Computed values

strontium dodecaaluminate [#186] by DFT (r2SCAN) (remark: signs depend on the cell's orientation) => e15 component of the piezoelectric stress tensor -0.04 C/m2, e31 component of the piezoelectric stress tensor -0.04 C/m2, e33 component of the piezoelectric stress tensor 1.07 C/m2